DFT results

formula; case; method; remark; Si–C bond length [Å]; distance from adsorbate Si to the bonded surface Ge atom [Å]; vertical distance above the highest heavy atom of the adsorbate-free surface [Å]
Ge(111):H with a single H on every topmost Ge atom; "Si atom (in C3H9Si; bonded to 3 C, and to Ge of the surface) of the adsorbed product of the step Ge-H* + SiMe3(NMe2) → Ge-SiMe3* + HNMe2, adsorbate coverage of 0.80 per nm²"; r²SCAN+rVV10; the product may have lower forms; 1.87; 2.42; 2.6